First-principles data

According to GGA-PBEsol, MgTiO3 (space group Pm-3m) has a maximum zone-centre vibrational frequency of the computational cell of 934.6 cm^-1.
At the GGA-PBEsol level, NiZnGe (space group Pmmm) shows a transverse sound velocity v_t of the polycrystalline aggregate of 2.493 km/s and a Debye temperature Θ_D from the average sound velocity of 339.9 K.
According to HSE06 hybrid DFT, Cs2KRhH6 (space group Fm-3m) has a ν_VRH of 0.267, a polycrystalline longitudinal sound velocity of 3.142 km/s, a transverse sound velocity v_t of the polycrystalline aggregate of 1.772 km/s and a Debye temperature Θ_D from the average sound velocity of 226.2 K.
At the r2SCAN meta-GGA level, Sc6Ir3NiPd2 (space group Cmmm) shows an average distance from Ni to its 14 nearest neighbors of 2.982 Å.
According to GGA-PBEsol, stannite Cu2HgSnS4 (-2.4% uniaxial strain along [100], other dimensions held) has an energy difference ΔE with respect to the unstrained lattice of 3.628 meV/atom and a uniaxial normal stress (compression negative) of -2.351 GPa.
At the optPBE-vdW level, MgLaGe2 (space group P4/mmm) shows a min. optical phonon freq. at Γ (imag. as negative) of 49.21 cm^-1.
When unstrained GaN (zincblende, F-43m) is measured, the band gap is 3.3 eV (extrapolated to 0 K). At the DD-r²SCANH level, zinc-blende GaN (+3.6% shear strain between [110] and [001]) shows a calculated electronic band gap of 3.2 eV.
At the GGA-PBEsol level, Cs2NaLiTe2 (space group P-4m2) shows a min. optical phonon freq. at Γ (imag. as negative) of 42.05 cm^-1, a mean phonon thermal conductivity κ_ph at a temperature of 300 K of 0.695 W/mK, a phonon thermal conductivity perpendicular to the c-axis at 300 K of 0.788 W/mK, a c-axis lattice thermal conductivity at 300 K of 0.510 W/mK and a κ_l,avg (300 K, no isotope scattering) of 0.698 W/mK.